Relaxed structures from a DFT study of a regular Si-O bond near the interface of amorphous Y2O3 on amorphous SiO2

They can include metastable forms and reference structures, such as a clean host or a free molecule. Learned potentials proposed many of the starting structures, and made any amorphous part.

A reaction's end (HO130Si35Y40, net moment 1 μB), relaxed in r2SCAN:
206
Lattice="11 0 0 0 11 0 0 0 24.2653" pbc="T T T"
Si 1.248 5.868 0.18
O 10.802 5.208 0.517
Y 9.07 6.632 0.507
Y 7.316 9.593 0.469
Si 4.32 0.869 0.559
O 10.442 2.264 0.576
O 1.24 7.404 0.73
O 6.976 7.469 0.707
O 8.726 0.244 0.948
O 5.741 0.278 0.971
O 2.434 5.173 1.041
O 5.524 4.535 1.237
Y 5.114 6.643 1.187
O 9.16 8.547 1.438
O 3.345 1.539 1.699
O 7.992 3.086 1.708
O 3.822 8.355 1.708
O 0.89 0.014 1.861
Y 3.769 3.701 2.137
Y 10.154 3.898 2.258
O 8.711 5.795 2.49
Y 7.17 1.058 2.631
O 6.821 9.632 2.587
Y 10.213 9.943 2.725
Y 2.12 7.033 2.822
O 5.573 2.643 3.109
Y 7.615 7.719 3.177
Y 6.954 4.384 3.264
O 5.894 6.386 3.297
Y 1.947 1.026 3.445
O 0.501 2.766 3.549
O 3.321 5.193 3.665
O 0.51 5.614 3.709
O 0.751 8.545 3.706
Y 4.857 9.434 3.738
O 8.955 0.483 3.792
O 9.094 8.754 4.387
O 6.184 0.378 4.524
O 3.386 7.913 4.472
O 3.376 10.753 4.548
O 8.637 3.557 4.662
O 2.987 2.54 4.828
Y 10.402 7.093 4.848
Y 1.698 4.315 5.035
Y 10.054 1.855 5.117
O 0.746 0.295 5.183
Y 5.102 2.143 5.192
Y 4.594 6.197 5.201
O 6.337 8.348 5.194
O 5.944 4.31 5.38
Y 1.936 9.309 5.436
Y 7.8 10.255 5.409
O 8.982 6.365 6.33
O 0.513 2.962 6.55
O 2.974 5.425 6.525
O 0.66 7.67 6.53
Y 7.814 4.527 6.599
O 9.042 0.6 6.658
Y 2.165 1.419 6.734
O 4.306 1.451 7.176
O 4.168 8.219 7.338
Y 6.422 8.05 7.42
O 6.488 10.402 7.408
O 2.045 10.373 7.513
Y 2.34 7.019 7.921
O 6.649 5.945 8.002
O 6.787 3.016 8.216
Y 10.007 6.804 8.248
Y 7.734 0.992 8.319
Y 10.898 10.195 8.286
Y 4.361 10.289 8.339
O 8.862 8.904 8.362
O 9.187 4.554 8.501
Y 0.027 3.3 8.662
Y 4.543 2.875 8.801
O 0.883 5.396 8.759
O 2.223 2.203 8.929
O 9.92 1.328 9.105
O 0.524 8.271 9.083
O 5.868 8.757 9.509
Y 7.385 4.903 9.723
O 4.852 1.081 9.885
O 2.793 7.06 10.189
O 8.694 6.826 10.297
Y 7.838 9.004 10.303
O 0.723 10.76 10.328
O 3.271 9.813 10.382
O 7.764 0.21 10.461
O 3.629 4.148 10.614
Y 1.708 5.281 10.727
Y 2.591 0.898 10.786
O 0.23 3.487 10.976
O 6.03 3.465 10.96
Y 1.317 8.706 10.994
O 5.604 5.993 11.066
Y 4.569 8.056 11.087
Y 9.94 0.812 11.167
Si 4.938 4.582 11.475
O 0.059 6.584 11.52
Y 6.242 1.323 11.588
O 9.763 9.517 11.558
Si 9.474 6.411 11.67
O 8.83 4.907 11.885
O 8.301 2.288 12.125
O 0.982 1.542 12.433
O 6.385 9.037 12.372
Si 0.551 3.075 12.52
O 4.164 0.998 12.574
O 2.967 8.199 12.763
Si 8.761 3.607 12.905
O 8.959 7.396 12.887
O 1.631 4.223 13.02
Si 9.546 8.914 13.031
O 4.583 4.475 13.071
O 10.251 3.323 13.469
H 5.072 5.053 13.665
O 0.028 8.891 13.69
Si 6.866 9.659 13.78
O 8.494 9.864 13.81
O 6.203 0.189 13.869
Si 4.542 0.408 14.008
Si 1.992 5.48 14.023
O 7.772 4.052 14.093
O 0.665 6.406 14.326
Si 3.363 8.489 14.282
O 3.974 9.969 14.409
O 4.433 7.41 14.883
Si 0.612 7.932 14.875
O 6.558 8.838 15.143
O 4.173 1.381 15.227
O 6.719 6.212 15.189
O 2.079 8.433 15.272
Si 7.311 4.742 15.471
O 2.49 4.965 15.477
Si 5.848 7.483 15.672
O 6.112 3.842 16.051
O 0.023 4.17 16.077
O 10.639 8.107 16.128
O 1.992 2.538 16.212
Si 1.591 4.064 16.472
O 8.536 4.82 16.521
Si 3.324 1.717 16.551
O 9.314 2.312 16.942
Si 9.745 3.866 17.014
O 6.816 1.619 17.347
O 5.691 7.469 17.299
O 2.771 0.444 17.369
O 4.303 2.638 17.448
Si 5.874 2.96 17.376
Si 10.546 8.012 17.727
Si 8.333 1.513 17.954
O 1.73 4.564 18.009
O 4.105 9.366 17.998
O 8.901 0.018 18.135
O 9.002 8.33 18.065
O 6.743 9.687 18.102
O 0.025 6.566 18.186
Si 5.508 8.684 18.377
O 10.176 4.192 18.549
O 0.478 9.068 18.511
Si 8.251 9.633 18.642
Si 3.399 10.674 18.631
O 6.324 3.814 18.679
Si 0.447 5.157 18.828
O 4.488 0.668 19.291
O 8.311 2.245 19.402
O 2.366 10.215 19.782
Si 7.134 3.209 19.958
O 5.543 8.45 19.984
Si 1.074 9.271 20.003
O 8.29 9.485 20.257
O 0.803 5.312 20.376
Si 4.957 1.154 20.759
O 6.104 2.293 20.794
O 7.724 4.417 20.827
O 1.361 7.858 20.751
O 10.977 10.06 20.893
O 3.266 6.058 21.026
Si 1.693 6.343 21.257
O 8.333 6.975 21.311
Si 5.357 9.213 21.442
O 5.578 10.83 21.42
O 3.692 1.822 21.501
O 5.862 6.111 21.605
Si 8.181 8.565 21.561
Si 7.415 5.692 21.775
O 4.02 8.832 22.132
Si 4.373 5.821 22.193
O 6.758 8.848 22.317
O 4.411 4.21 22.507
Si 10.633 10.04 22.479
O 9.316 9.023 22.663
Si 3.646 2.804 22.799
O 1.334 6.086 22.802
O 10.227 0.516 23.019
O 8.09 1.97 23.303
O 7.782 5.289 23.29
O 0.941 9.734 23.318
O 2.229 2.779 23.472
O 4.062 6.648 23.52
O 4.771 2.181 23.875
Y 2.835 8.714 23.958
O 3.327 10.898 24.037
Y 6.812 3.428 24.12
Si 9.283 1.367 24.155
Y 1.246 0.946 24.253

A reaction's end (HO130Si35Y40, net moment 1 μB), relaxed in r2SCAN:
206
Lattice="11 0 0 0 11 0 0 0 24.2653" pbc="T T T"
Si 1.243 5.888 0.159
Y 9.079 6.692 0.431
Y 7.316 9.637 0.448
O 10.421 2.285 0.543
O 10.788 5.256 0.502
Si 4.288 0.881 0.589
O 6.968 7.532 0.637
O 1.26 7.428 0.702
O 5.701 0.272 1.011
O 8.736 0.264 1.004
O 2.405 5.178 1.045
O 5.521 4.563 1.226
Y 5.136 6.675 1.165
O 9.157 8.584 1.454
O 3.3 1.553 1.722
O 7.954 3.069 1.684
O 3.822 8.369 1.706
O 0.819 0.051 1.88
Y 3.756 3.72 2.106
Y 10.095 3.965 2.28
O 8.652 5.842 2.358
Y 7.14 1.071 2.629
O 6.832 9.643 2.586
Y 2.097 7.047 2.814
Y 10.161 9.985 2.78
O 5.564 2.658 3.102
Y 6.94 4.423 3.204
Y 7.643 7.741 3.151
O 5.891 6.444 3.298
Y 1.88 1.048 3.46
O 0.476 2.811 3.554
O 3.325 5.184 3.671
O 0.736 8.589 3.722
Y 4.808 9.424 3.669
O 0.513 5.69 3.754
O 8.876 0.51 3.928
O 8.815 3.818 4.367
O 6.059 0.335 4.476
O 3.377 7.899 4.479
O 9.046 8.778 4.459
O 3.303 10.734 4.489
O 2.962 2.53 4.857
Y 10.422 7.157 4.928
Y 1.685 4.327 5.037
Y 9.962 2.027 5.098
Y 5.101 2.164 5.184
Y 4.588 6.185 5.21
O 6.319 8.406 5.232
O 0.636 0.327 5.275
O 6.01 4.289 5.373
Y 1.947 9.309 5.445
Y 7.621 10.272 5.422
O 9.101 6.272 6.39
O 8.209 2.06 6.535
O 0.48 2.99 6.533
Y 7.944 4.428 6.512
O 2.972 5.409 6.551
O 0.678 7.774 6.61
Y 2.119 1.405 6.729
O 4.311 1.48 7.174
O 4.179 8.157 7.369
Y 6.397 7.973 7.464
O 2.134 10.344 7.524
O 6.603 10.429 7.468
O 6.646 5.838 7.929
Y 2.341 6.992 7.988
Y 9.973 6.729 8.347
Y 7.627 1.179 8.405
O 8.95 8.879 8.362
Y 0.031 10.004 8.355
Y 4.341 10.26 8.404
Y 10.926 3.223 8.637
O 9.064 4.456 8.572
O 0.831 5.318 8.744
Y 4.272 2.878 8.83
O 9.886 1.127 8.919
O 2.095 2.163 8.914
O 0.57 8.13 9.19
O 6.493 2.902 9.324
O 5.858 8.704 9.525
Y 7.249 4.93 9.809
O 4.604 1.063 9.917
O 8.607 6.86 10.327
O 2.757 6.978 10.3
Y 7.823 9.085 10.299
O 3.238 9.714 10.356
O 0.703 10.656 10.36
O 7.736 0.249 10.483
O 3.561 4.06 10.655
Y 1.613 5.197 10.726
Y 2.556 0.799 10.857
O 0.151 3.366 10.951
O 5.454 5.903 10.96
Y 9.887 0.763 11.109
Y 1.317 8.616 11.121
Y 4.569 8.026 11.17
Y 6.141 1.556 11.515
O 10.973 6.509 11.514
O 9.757 9.473 11.614
Si 4.638 4.709 11.717
Si 9.386 6.405 11.691
O 8.731 4.91 11.878
O 8.282 2.312 12.065
O 5.673 3.586 12.157
O 0.854 1.437 12.449
O 6.422 9.126 12.37
Si 0.476 2.984 12.51
O 4.117 0.932 12.582
O 3.062 8.424 12.839
Si 8.705 3.607 12.901
O 3.688 5.452 12.904
H 6.207 6.725 12.917
O 8.918 7.364 12.939
O 1.635 4.053 12.97
Si 9.539 8.868 13.092
O 10.208 3.339 13.449
O 0.025 8.716 13.742
Si 6.89 9.755 13.785
O 6.233 0.29 13.886
Si 2.39 5.211 13.851
O 8.534 9.883 13.852
Si 4.572 0.5 14.048
O 1.344 6.453 14.009
O 7.814 4.052 14.152
Si 3.448 8.634 14.379
O 4.086 10.083 14.611
Si 0.839 7.784 14.814
O 4.45 7.485 14.97
O 6.579 8.906 15.134
O 4.095 1.567 15.166
O 6.838 6.294 15.223
O 2.121 8.595 15.313
O 2.702 4.772 15.36
Si 7.348 4.795 15.49
Si 5.913 7.534 15.676
O 0.091 4.263 15.954
O 6.109 3.952 16.077
O 10.929 7.529 16.112
Si 1.644 4.175 16.434
O 1.963 2.607 16.492
O 8.589 4.815 16.544
Si 3.337 1.78 16.579
O 9.39 2.31 16.832
Si 9.841 3.86 16.913
O 2.855 0.423 17.298
O 6.876 1.701 17.3
O 5.804 7.49 17.309
Si 5.913 3.027 17.372
O 4.36 2.646 17.48
Si 10.556 7.906 17.642
O 9.057 8.498 17.64
O 1.735 4.986 17.84
Si 8.398 1.577 17.888
O 4.159 9.343 17.967
O 8.949 0.085 18.118
O 6.779 9.751 18.098
O 10.367 4.056 18.445
Si 5.575 8.705 18.363
O 0.512 8.965 18.414
O 10.638 6.568 18.507
Si 8.327 9.654 18.496
Si 3.435 10.648 18.576
O 6.351 3.867 18.687
Si 0.435 5.207 18.817
O 4.496 0.641 19.28
O 8.382 2.324 19.33
O 2.376 10.167 19.692
Si 7.176 3.221 19.928
Si 1.087 9.224 19.916
O 5.599 8.458 19.966
O 8.466 9.288 20.079
O 0.899 5.236 20.348
Si 4.998 1.144 20.727
O 6.156 2.268 20.733
O 1.378 7.827 20.703
O 0.032 10.063 20.824
O 7.748 4.388 20.861
O 3.305 6.065 21.027
Si 1.723 6.318 21.23
O 8.395 6.913 21.327
Si 5.45 9.22 21.421
O 5.64 10.837 21.397
O 3.75 1.812 21.499
Si 8.287 8.517 21.47
O 5.892 6.117 21.627
Si 7.438 5.67 21.791
Si 4.398 5.815 22.197
O 4.151 8.83 22.181
O 6.888 8.882 22.23
Si 10.686 10.045 22.413
O 4.441 4.199 22.504
O 9.415 8.978 22.577
Si 3.662 2.795 22.79
O 1.342 6.085 22.778
O 10.212 0.485 23.015
O 8.039 1.894 23.317
O 7.789 5.274 23.312
O 0.996 9.77 23.261
O 2.233 2.768 23.438
O 4.052 6.625 23.526
O 4.755 2.191 23.913
Y 2.858 8.723 23.926
Y 6.808 3.421 24.107
O 3.307 10.908 24.061
Si 9.273 1.355 24.157
Y 1.225 0.959 24.254

A reaction's end (HO130Si35Y40, net moment 1 μB), relaxed in r2SCAN:
206
Lattice="11 0 0 0 11 0 0 0 24.2653" pbc="T T T"
Si 1.24 5.873 0.164
Y 9.078 6.686 0.437
O 10.417 2.275 0.542
O 10.783 5.247 0.51
Y 7.309 9.628 0.459
Si 4.282 0.869 0.597
O 1.26 7.416 0.701
O 6.962 7.526 0.651
O 5.688 0.254 1.031
O 8.729 0.257 1.006
O 2.401 5.164 1.052
O 5.515 4.55 1.231
Y 5.131 6.662 1.171
O 9.155 8.578 1.455
O 3.29 1.548 1.721
O 7.949 3.062 1.689
O 3.82 8.36 1.705
O 0.811 0.048 1.886
Y 3.752 3.713 2.117
Y 10.086 3.957 2.284
O 8.646 5.832 2.36
Y 7.137 1.068 2.634
O 6.841 9.638 2.6
Y 2.089 7.044 2.819
Y 10.155 9.98 2.785
O 5.558 2.653 3.111
Y 6.936 4.415 3.217
Y 7.638 7.728 3.155
O 5.886 6.432 3.303
Y 1.871 1.048 3.464
O 0.471 2.813 3.559
O 3.319 5.183 3.676
O 0.729 8.587 3.726
Y 4.802 9.422 3.663
O 0.508 5.692 3.765
O 8.872 0.507 3.933
O 8.805 3.812 4.374
O 6.051 0.331 4.474
O 3.371 7.9 4.479
O 9.042 8.767 4.462
O 3.3 10.734 4.482
O 2.955 2.529 4.866
Y 10.418 7.156 4.944
Y 1.679 4.328 5.043
Y 9.954 2.03 5.105
Y 5.092 2.154 5.191
Y 4.583 6.189 5.213
O 6.31 8.39 5.235
O 0.633 0.33 5.279
O 5.999 4.283 5.391
Y 1.943 9.314 5.444
Y 7.609 10.257 5.412
O 9.097 6.258 6.402
O 8.219 2.067 6.547
O 0.473 2.994 6.543
Y 7.926 4.421 6.545
O 2.96 5.422 6.551
O 0.668 7.798 6.619
Y 2.106 1.411 6.74
O 4.297 1.47 7.178
O 4.172 8.166 7.376
O 6.592 10.434 7.444
Y 6.392 7.976 7.476
O 2.124 10.349 7.526
O 6.642 5.844 7.967
Y 2.33 7.003 7.989
Y 0.021 9.994 8.35
Y 7.635 1.16 8.4
Y 9.954 6.717 8.365
O 8.926 8.873 8.374
Y 4.338 10.275 8.39
Y 10.916 3.228 8.648
O 9.059 4.463 8.605
O 0.826 5.322 8.746
Y 4.283 2.884 8.825
O 9.886 1.123 8.925
O 2.099 2.174 8.932
O 0.55 8.127 9.197
O 6.51 2.896 9.265
O 5.854 8.751 9.519
O 4.609 1.079 9.929
Y 7.235 4.915 9.854
O 8.607 6.851 10.344
O 2.749 7 10.294
Y 7.818 9.065 10.32
O 3.227 9.741 10.349
O 0.698 10.658 10.356
O 7.729 0.237 10.496
O 3.607 4.148 10.608
Y 1.621 5.208 10.722
Y 2.55 0.806 10.855
O 0.158 3.378 10.956
O 5.499 6.02 11.024
Y 9.887 0.752 11.113
Y 1.3 8.621 11.124
Y 4.555 8.076 11.158
Y 6.152 1.559 11.509
O 10.975 6.506 11.523
O 9.768 9.46 11.623
Si 4.671 4.788 11.684
Si 9.389 6.396 11.704
O 8.732 4.905 11.901
O 5.767 3.661 11.993
O 8.298 2.3 12.071
O 0.851 1.438 12.447
O 6.412 9.067 12.391
Si 0.483 2.988 12.511
O 4.129 0.974 12.601
O 3.035 8.424 12.825
Si 8.711 3.596 12.913
O 3.702 5.468 12.893
O 1.66 4.044 12.965
O 8.919 7.355 12.952
Si 9.543 8.856 13.101
O 10.219 3.347 13.457
Si 2.408 5.207 13.845
O 0.027 8.708 13.756
Si 6.889 9.728 13.787
O 6.243 0.27 13.87
O 8.532 9.87 13.851
O 1.352 6.444 14
Si 4.585 0.488 14.051
H 4.758 3.475 14.086
O 7.8 4.005 14.165
Si 3.446 8.618 14.36
O 4.096 10.061 14.576
Si 0.85 7.769 14.815
O 4.461 7.468 14.922
O 6.584 8.894 15.146
O 4.127 1.499 15.225
O 6.825 6.275 15.174
O 2.134 8.578 15.313
O 2.704 4.784 15.364
Si 7.349 4.789 15.488
Si 5.911 7.514 15.655
O 0.096 4.251 15.956
O 6.12 3.965 16.122
O 10.949 7.511 16.119
Si 1.65 4.164 16.429
O 1.975 2.596 16.462
O 8.601 4.83 16.529
Si 3.339 1.763 16.61
O 9.374 2.313 16.831
Si 9.839 3.86 16.91
O 6.867 1.695 17.32
O 5.79 7.466 17.289
O 2.828 0.428 17.35
Si 5.909 3.024 17.402
O 4.353 2.649 17.502
Si 10.579 7.895 17.648
O 9.082 8.49 17.641
O 1.74 4.955 17.846
Si 8.395 1.571 17.894
O 4.168 9.342 17.948
O 8.946 0.077 18.114
O 6.791 9.718 18.083
Si 5.577 8.685 18.346
O 10.36 4.05 18.444
O 0.537 8.951 18.422
O 10.658 6.558 18.514
Si 8.336 9.64 18.492
Si 3.445 10.629 18.596
O 6.35 3.853 18.723
Si 0.441 5.188 18.82
O 4.518 0.617 19.29
O 8.391 2.311 19.34
O 2.405 10.128 19.721
Si 1.101 9.202 19.93
Si 7.186 3.199 19.952
O 5.593 8.445 19.953
O 8.469 9.276 20.076
O 0.901 5.21 20.352
Si 5.01 1.121 20.741
O 1.375 7.802 20.717
O 6.174 2.237 20.755
O 0.042 10.048 20.827
O 7.759 4.362 20.888
O 3.305 6.04 21.031
Si 1.723 6.292 21.238
O 8.4 6.895 21.318
Si 5.45 9.193 21.417
O 5.64 10.81 21.414
O 3.758 1.794 21.5
Si 8.291 8.498 21.465
O 5.894 6.1 21.622
Si 7.441 5.658 21.797
Si 4.402 5.796 22.199
O 4.152 8.801 22.177
O 6.889 8.852 22.223
Si 10.687 10.032 22.415
O 4.452 4.18 22.507
O 9.418 8.961 22.572
Si 3.668 2.778 22.792
O 1.342 6.058 22.784
O 10.206 0.471 23.017
O 8.036 1.888 23.321
O 7.784 5.277 23.323
O 0.995 9.76 23.267
O 2.236 2.753 23.434
O 4.055 6.605 23.529
O 4.758 2.171 23.917
Y 2.858 8.71 23.924
Y 6.806 3.417 24.111
O 3.305 10.894 24.065
Si 9.269 1.345 24.158
Y 1.223 0.949 24.258

A reaction's end (HO130Si35Y40, net moment 1 μB), relaxed in r2SCAN:
206
Lattice="11 0 0 0 11 0 0 0 24.2653" pbc="T T T"
Si 1.249 5.895 0.2
Y 9.071 6.664 0.403
Y 7.318 9.627 0.436
O 10.423 2.281 0.53
O 10.798 5.252 0.523
Si 4.297 0.88 0.568
O 6.965 7.519 0.607
O 1.269 7.436 0.74
O 5.712 0.283 1.004
O 8.745 0.253 0.98
O 2.425 5.182 1.059
O 5.513 4.545 1.216
Y 5.134 6.664 1.155
O 9.165 8.567 1.406
O 3.312 1.583 1.68
O 7.952 3.051 1.666
O 3.841 8.371 1.694
O 0.845 0.072 1.867
Y 3.764 3.732 2.148
Y 10.082 3.939 2.292
O 8.636 5.816 2.319
Y 7.165 1.061 2.631
O 6.851 9.635 2.564
Y 10.182 9.985 2.725
Y 2.126 7.085 2.836
O 5.577 2.651 3.104
Y 7.659 7.719 3.116
Y 6.943 4.417 3.191
O 5.896 6.441 3.276
Y 1.903 1.097 3.446
O 0.483 2.839 3.577
O 3.332 5.229 3.678
O 0.772 8.642 3.716
Y 4.867 9.449 3.69
O 0.529 5.744 3.782
O 8.927 0.516 3.895
O 8.813 3.804 4.346
O 9.075 8.761 4.378
O 6.147 0.342 4.498
O 3.408 7.955 4.49
O 3.385 10.801 4.468
O 3.001 2.579 4.844
Y 1.687 4.356 5.029
Y 10.468 7.223 4.953
O 0.754 0.399 5.234
Y 9.952 1.994 5.163
Y 5.142 2.154 5.183
Y 4.614 6.228 5.206
O 6.368 8.354 5.243
O 6.007 4.328 5.362
Y 1.979 9.404 5.416
Y 7.739 10.232 5.419
O 9.125 6.325 6.397
O 0.494 3.015 6.55
Y 7.934 4.49 6.486
O 2.956 5.485 6.532
O 8.178 2.288 6.614
O 0.692 7.927 6.617
Y 2.148 1.474 6.728
O 4.34 1.542 7.188
O 4.213 8.2 7.394
O 6.56 10.434 7.437
Y 6.485 8.006 7.479
O 2.145 10.419 7.53
Y 2.348 7.064 7.94
O 6.638 5.84 8.001
Y 10.986 10.023 8.243
Y 7.741 1.106 8.334
Y 4.386 10.292 8.342
Y 9.953 6.733 8.372
O 8.818 8.757 8.414
Y 10.918 3.249 8.633
O 9.089 4.524 8.611
O 0.849 5.35 8.713
Y 4.333 2.894 8.854
O 9.923 1.205 8.986
O 2.151 2.272 8.954
O 0.532 8.15 9.168
O 6.538 2.884 9.484
O 5.896 8.729 9.538
Y 7.315 4.938 9.83
O 4.619 1.066 9.902
O 2.794 6.982 10.258
O 3.239 9.718 10.344
O 0.703 10.667 10.307
O 8.645 6.832 10.413
Y 7.844 9.034 10.366
O 7.781 0.212 10.494
Y 1.651 5.208 10.65
Y 2.567 0.795 10.801
O 3.653 4.13 10.784
O 0.206 3.409 10.961
Y 9.917 0.742 11.116
Y 4.567 8.077 11.095
Y 1.299 8.643 11.055
O 5.558 5.956 11.249
Y 6.207 1.556 11.455
O 0.036 6.483 11.538
O 9.827 9.439 11.66
Si 4.776 4.673 11.813
Si 9.45 6.371 11.751
O 8.79 4.881 11.954
O 8.359 2.274 12.129
O 5.712 3.531 12.348
O 0.927 1.438 12.425
O 6.411 9.03 12.417
O 4.156 0.879 12.535
Si 0.546 2.978 12.489
O 3.036 8.318 12.811
Si 8.792 3.568 12.957
O 1.748 4.035 12.964
O 9.004 7.33 13.011
Si 9.584 8.85 13.139
O 3.79 5.438 13.222
O 10.318 3.337 13.475
H 4.293 6.132 13.759
O 0.055 8.75 13.836
Si 6.897 9.71 13.797
O 6.246 0.24 13.902
O 8.537 9.845 13.867
Si 4.586 0.453 14.002
Si 2.277 5.158 13.98
O 1.271 6.409 14.048
O 7.931 3.98 14.242
Si 3.456 8.584 14.322
O 4.101 10.018 14.555
O 4.519 7.382 14.794
Si 0.845 7.769 14.864
O 4.052 1.496 15.121
O 6.837 6.234 15.161
O 6.584 8.87 15.161
O 2.198 8.482 15.336
Si 7.357 4.748 15.515
O 2.609 4.77 15.487
Si 5.942 7.479 15.644
O 6.085 3.923 16.057
O 0.028 4.248 16.067
O 10.955 7.499 16.161
O 1.9 2.523 16.433
Si 3.292 1.717 16.53
Si 1.573 4.085 16.541
O 8.525 4.823 16.647
O 9.326 2.304 16.859
Si 9.765 3.849 17.012
O 2.826 0.367 17.269
O 6.814 1.651 17.268
Si 5.859 2.982 17.343
O 5.726 7.426 17.259
O 4.297 2.623 17.41
Si 10.558 7.862 17.685
O 9.05 8.429 17.659
Si 8.329 1.525 17.877
O 4.137 9.311 17.944
O 1.7 4.809 17.982
O 8.898 0.036 18.07
O 6.761 9.662 18.053
Si 5.54 8.645 18.336
O 0.497 8.943 18.435
O 10.664 6.517 18.531
Si 8.303 9.601 18.481
O 10.278 4.021 18.55
Si 3.42 10.619 18.559
O 6.285 3.808 18.669
Si 0.388 5.136 18.917
O 4.474 0.638 19.238
O 8.302 2.253 19.325
O 2.373 10.143 19.687
Si 7.121 3.187 19.919
O 5.569 8.405 19.937
Si 1.081 9.208 19.933
O 8.439 9.278 20.068
O 0.835 5.212 20.446
Si 4.957 1.118 20.706
O 6.109 2.249 20.746
O 1.36 7.807 20.708
O 7.719 4.375 20.805
O 0.026 10.055 20.825
O 3.276 6.04 21.022
Si 1.704 6.311 21.269
O 8.379 6.897 21.304
O 5.603 10.797 21.341
Si 5.416 9.18 21.392
O 3.704 1.784 21.466
Si 8.264 8.501 21.459
O 5.875 6.099 21.588
Si 7.419 5.648 21.759
O 4.109 8.804 22.142
Si 4.388 5.794 22.18
O 6.855 8.856 22.202
Si 10.674 10.034 22.416
O 4.434 4.177 22.467
O 9.389 8.977 22.56
Si 3.653 2.777 22.76
O 1.35 6.123 22.821
O 10.216 0.482 23.001
O 8.047 1.891 23.293
O 7.774 5.243 23.274
O 0.981 9.745 23.262
O 2.226 2.767 23.41
O 4.062 6.61 23.509
O 4.764 2.158 23.85
Y 2.856 8.713 23.932
Si 9.276 1.353 24.142
Y 6.796 3.396 24.101
O 3.315 10.894 24.052
Y 1.233 0.961 24.24
